Computed values

At the PBEsol level, the neutral C self-interstitial in Si<sub>6</sub>C<sub>5</sub>Ge [C222] (72 atoms per supercell, pure elements as reference) (remark: doubtful: the cell isn't fully relaxed) shows a formation energy of 3.75 eV.
According to LDA, a neutral Ru vacancy in CeRu2P2 [I4/mmm] (25-atom cell, from the pure elements) (remark: doubtful: it includes the strain energy of another functional's geometry) has a formation energy of 1.60 eV.
At the MACE-MPA-0 (machine-learned potential) level, a neutral Sb-site vacancy in Bi<sub>2</sub>AuSb [R-3m] (28 atoms per supercell, pure elements as reference) shows a formation energy of 0.34 eV.
According to HSE06, a neutral Al-on-Zr antisite in Al<sub>8</sub>NiZr<sub>2</sub> [P4/mmm] (33 atoms per supercell, pure elements as reference) (remark: doubtful: it includes the strain energy of another functional's geometry) has a formation energy of 2.42 eV.
At the MS1 level, a neutral La-site vacancy (site 1 of 2) in La<sub>5</sub>BaS<sub>8</sub> [I-4] (28 atoms per supercell, pure elements as reference) (remark: doubtful: it includes the strain energy of another functional's geometry) shows a formation energy of 3.95 eV.
At the HSE06 level, a neutral La-site vacancy in Mn<sub>2</sub>LaSr<sub>2</sub>O<sub>7</sub> [I4mm] (48 atoms per supercell, pure elements as reference) (remark: doubtful: it includes the strain energy of another functional's geometry) shows a formation energy of 8.69 eV.
According to HSE06, a neutral Se-site vacancy (site 2 of 2) in Y<sub>4</sub>CNSe<sub>2</sub> [P2/m] (32 atoms per supercell, pure elements as reference) (remark: doubtful: it includes the strain energy of another functional's geometry) has a formation energy of 4.25 eV.
At the r2SCAN+D3(BJ) level, a neutral S-on-W antisite (site 2 of 3) in W<sub>3</sub>NbS<sub>7</sub>Se [P3m1] (36 atoms per supercell, pure elements as reference) shows a formation energy of 5.75 eV.
At the PET-MAD-S 1.6 (machine-learned potential) level, a neutral Mg-site vacancy in Bi<sub>3</sub>Mg<sub>4</sub> [I-43d] (28-atom host supercell, Bi-rich regime) shows a formation energy of 0.64 eV.
According to BLYP, a neutral In-on-Ir antisite in In<sub>3</sub>RhIr<sub>2</sub>Mg<sub>3</sub> [P-62m] (27 atoms per supercell, pure elements as reference) (remark: doubtful: it includes the strain energy of another functional's geometry) has a formation energy of 1.86 eV.
According to HSE06, neutral interstitial Ar in Sc<sub>3</sub>S<sub>2</sub> [R-3m] (35-atom host supercell, Sc-rich regime) (remark: doubtful: it includes the strain energy of another functional's geometry) has a formation energy of 4.09 eV.
According to r2SCAN+rVV10, a neutral Au-site vacancy (next to 1 Au, 1 In and 6 Sn) in Sn<sub>3</sub>In<sub>3</sub>Au<sub>3</sub>Pd [P3m1] (30 atoms per supercell, pure elements as reference) has a formation energy of 1.06 eV.
At the mBEEF level, neutral interstitial C in Ti<sub>2</sub>HfGe<sub>2</sub> [P4/mbm] (30 atoms per supercell, pure elements as reference) (remark: doubtful: it includes the strain energy of another functional's geometry) shows a formation energy of -0.02 eV.
According to HSE06, a neutral F-site vacancy in ordered Ba<sub>0.75</sub>Ca<sub>0.25</sub>F<sub>2</sub> [I4/mmm] (24 atoms per supercell, pure elements as reference) (remark: doubtful: it includes the strain energy of another functional's geometry) has a formation energy of 6.63 eV.
At the HSE06 level, a neutral Al-site vacancy (site 2 of 2) in Al<sub>2</sub>Ga<sub>4</sub>PAs<sub>5</sub> [Pm] (24 atoms per supercell, pure elements as reference) (remark: doubtful: it includes the strain energy of another functional's geometry) shows a formation energy of 4.80 eV.
At the PET-OMat-S (machine-learned potential) level, a neutral Co-on-Ru antisite in CoIr<sub>4</sub>Ru<sub>4</sub> [I4/mmm] (27 atoms per supercell, pure elements as reference) shows a formation energy of 0.23 eV.
According to BLYP, a neutral Ba-site vacancy in Hg<sub>2</sub>Ba [Imma] (24-atom host supercell, Ba-rich regime) (remark: doubtful: it includes the strain energy of another functional's geometry) has a formation energy of 3.16 eV.
At the HSE06 level, a neutral S-site vacancy in Zn<sub>3</sub>STe<sub>2</sub> [P6<sub>3</sub>mc] (36 atoms per supercell, pure elements as reference) shows a formation energy of 3.24 eV.
At the HSE06 level, a neutral F-site vacancy in CsClF<sub>2</sub> [Pnnm] (32 atoms per supercell, pure elements as reference) (remark: doubtful: it includes the strain energy of another functional's geometry) shows a formation energy of 2.13 eV.
At the PBEsol level, neutral interstitial H in Mo<sub>2</sub>WTi<sub>3</sub>B<sub>4</sub> [Amm2] (30 atoms per supercell, pure elements as reference) shows a formation energy of -0.11 eV.
At the PET-OMAD-S (machine-learned potential) level, a neutral Al-site vacancy (site 2 of 2) in ordered In<sub>0.5</sub>Ga<sub>0.25</sub>Al<sub>0.25</sub>Sb [Pm] (32 atoms per supercell, pure elements as reference) shows a formation energy of 2.15 eV.
At the PBEsol level, a neutral S-site vacancy in HfTi<sub>2</sub>Ag<sub>2</sub>S<sub>6</sub> [P-31m] (33 atoms per supercell, pure elements as reference) shows a formation energy of 2.46 eV.
According to GAM, a neutral Co-site vacancy (8-fold site) in Al<sub>5</sub>Co<sub>6</sub>Ta [Cmmm] (36 atoms per supercell, pure elements as reference) (remark: doubtful: it includes the strain energy of another functional's geometry) has a formation energy of 2.29 eV.
At the PBEsol level, a neutral Pt-site vacancy in Ga<sub>3</sub>PtNb<sub>2</sub> [P6<sub>3</sub>/mmc] (36 atoms per supercell, pure elements as reference) shows a formation energy of 2.14 eV.